{"compound": "low-cristobalite SiO2(101) with 4.9 single silanol groups per square nanometre", "system": "reaction O-Ni(acac)* + H2S → O-Ni(SH)* + Hacac (co-reactant's ligand exchange; following O-H* + Ni(acac)2 → O-Ni(acac)* + Hacac; the grafted Ni is bonded to one O and one OH of the surface), 1.63 nm² surface cell", "method": "transition-state theory on RPBE//r²SCAN+rVV10", "remark": "r2SCAN+rVV10 missed its lab check on barriers", "base-10 logarithm of the per-site rate (s⁻¹, per free site) of barrier crossing from the gas at 1 Torr and 100 °C": -1.3, "base-10 logarithm of the per-site rate (s⁻¹, per free site) of barrier crossing from the gas at 1 Torr and 200 °C": -0.6, "base-10 logarithm of the per-site rate (s⁻¹, per free site) of barrier crossing from the gas at 1 Torr and 300 °C": -0.2, "base-10 logarithm of the per-site rate (s⁻¹, per free site) of barrier crossing from the gas at 1 Torr and 400 °C": 0.2}
{"compound": "Ti_i in a-SiN:H ([H] = 20 at.%)", "system": "total charge +2, EF halfway between the band edges, sample mean over cells with the metal at each cell's lowest-energy site", "method": "PBEsol on r²SCAN geometries", "remark": "not checked against measurements; the glass is a bond-switching model", "insertion energy relative to bulk Ti [eV]": 0.89, "solution energy relative to a free Ti atom [eV]": -4.93}
{"compound": "a-HfO2-coated WS2 monolayer", "system": "O vacancy (charge +2; 4.2 Å into the amorphous HfO2 from the interface; nearest its centre are O at 1.8 Å, Hf at 2.3 Å and O at 2.4 Å) in a stack", "method": "PBEsol on HSE06+D3(BJ) geometries", "remark": "atoms' shifts narrowly missed their lab check; one small model of the interface", "defect-induced initial-state O 1s CLS of a single atom at 1.8 Å from the centre of the defect [eV]": 1.03, "defect-induced initial-state Hf 4f CLS of a single atom at 2.3 Å from the centre of the defect [eV]": 0.49, "initial-state contribution to the defect-induced O 1s binding-energy shift ΔEB of an individual atom 2.4 Å from the defect center (algebraically lower of 2 distinct shifts at that distance) [eV]": 0.52, "defect-induced O 1s BE shift without final-state effects (one atom 2.4 Å from the defect center, higher signed value of the 2 site types there) [eV]": 0.82, "defect-induced initial-state Hf 4f CLS of a single atom at 2.4 Å from the centre of the defect [eV]": 0.53, "defect-induced initial-state Hf 4f CLS of a single atom at 2.5 Å from the centre of the defect [eV]": 0.73}
{"compound": "bixbyite diindium trioxide", "space_group": "Ia-3, #206", "system": "Au(In), In(S6) site, charge q = 0, n_def = 1e20 cm⁻³", "method": "HSE06 (partly with r²SCAN force constants) + T-matrix and Boltzmann transport", "remark": "the same calculation in r2SCAN missed its lab check", "lattice thermal conductivity at 300 K with a boundary scattering length of 20 nm [W m⁻¹ K⁻¹]": 3.51, "lattice thermal conductivity at 300 K with a boundary scattering length of 100 nm [W m⁻¹ K⁻¹]": 5.62, "lattice thermal conductivity at 300 K with a boundary scattering length of 1000 nm [W m⁻¹ K⁻¹]": 9.17}